{"compound": "W2TiSi2C5", "space_group": "R3m", "system": "+3% uniaxial strain along [0001]", "method": "GGA-PBEsol", "volume [Å³/atom]": 11.9}